DFT results

GGA-PBEsol run on 4H-silicon carbide (No. 186), Taᵢ migration, path: the lowest for long-range travel within one plane, charge 0 (remark: a rival form or path lies close; the supercell may bias an open shell's anisotropy; not checked against measurements) finished: ΔP_min, lowest principal value of the transition-state elastic dipole tensor less the orientational average of the ground-state one (P > 0 for expansion) = -0.1 eV, intermediate principal value of the saddle-point elastic dipole tensor relative to the orientation-averaged ground state (positive = expansive) = 4.2 eV, ΔP_max, largest principal elastic dipole of the transition state after subtracting the orientation-averaged ground-state dipole (positive for dilatation of the crystal) = 10.2 eV
r²SCAN run on polar orthorhombic hafnium dioxide (No. 29), Cᵢ migration, path: the lowest for long-range travel along one line, charge -2 (remark: a rival form or path lies close; not checked against measurements) finished: ΔP_min, lowest principal value of the transition-state elastic dipole tensor less the orientational average of the ground-state one (P > 0 for expansion) = -1.6 eV, intermediate principal value of the saddle-point elastic dipole tensor relative to the orientation-averaged ground state (positive = expansive) = 4.0 eV, ΔP_max, largest principal elastic dipole of the transition state after subtracting the orientation-averaged ground-state dipole (positive for dilatation of the crystal) = 17.6 eV
r²SCAN run on cubic indium sesquioxide, diffusion of the Ga_In-V_In complex, path: the lowest for long-range travel, charge -3 (remark: a rival form or path lies close; not checked against measurements) finished: ΔP_min, lowest principal value of the transition-state elastic dipole tensor less the orientational average of the ground-state one (P > 0 for expansion) = -9.0 eV, intermediate principal value of the saddle-point elastic dipole tensor relative to the orientation-averaged ground state (positive = expansive) = 0.7 eV, ΔP_max, largest principal elastic dipole of the transition state after subtracting the orientation-averaged ground-state dipole (positive for dilatation of the crystal) = 7.6 eV
HSE06 run on wurtzite aluminum nitride (No. 186), interstitial vanadium diffusion, path: the lowest for long-range travel within one plane, charge +2 (remark: depends on the cell's size; a rival form or path lies close; the supercell may bias an open shell's anisotropy; not checked against measurements) finished: ΔP_min, lowest principal value of the transition-state elastic dipole tensor less the orientational average of the ground-state one (P > 0 for expansion) = -1.2 eV, intermediate principal value of the saddle-point elastic dipole tensor relative to the orientation-averaged ground state (positive = expansive) = 0.6 eV, ΔP_max, largest principal elastic dipole of the transition state after subtracting the orientation-averaged ground-state dipole (positive for dilatation of the crystal) = 18.1 eV
r²SCAN run on zinc-blende ZnS, Hᵢ migration, path: the lowest for long-range travel, charge -1 (remark: not checked against measurements) finished: ΔP_min, lowest principal value of the transition-state elastic dipole tensor less the orientational average of the ground-state one (P > 0 for expansion) = -5.4 eV, intermediate principal value of the saddle-point elastic dipole tensor relative to the orientation-averaged ground state (positive = expansive) = -3.6 eV, ΔP_max, largest principal elastic dipole of the transition state after subtracting the orientation-averaged ground-state dipole (positive for dilatation of the crystal) = 9.2 eV
r²SCAN run on wurtzite GaN (P63mc), Sn migration by the vacancy mechanism, path: the lowest for long-range travel within one plane, on Ga's site, paired with a vacancy of Ga, charge -2 (remark: a rival form or path lies close; not checked against measurements) finished: ΔP_min, lowest principal value of the transition-state elastic dipole tensor less the orientational average of the ground-state one (P > 0 for expansion) = -6.6 eV, intermediate principal value of the saddle-point elastic dipole tensor relative to the orientation-averaged ground state (positive = expansive) = 3.5 eV, ΔP_max, largest principal elastic dipole of the transition state after subtracting the orientation-averaged ground-state dipole (positive for dilatation of the crystal) = 7.5 eV